* 4H-carborundum, interstitial N, 4H polytype, neutral, 1 unpaired electron, 1e20 defects/cm³, averaged over directions: r2SCAN + T-matrix and Boltzmann transport (remark: this method missed its lab check; leaves out scattering by the defect's spin or reorientation) k_L (T = 200 K) 424 W/m·K, k_L (T = 400 K) 166 W/m·K, k_L (T = 600 K) 109 W/m·K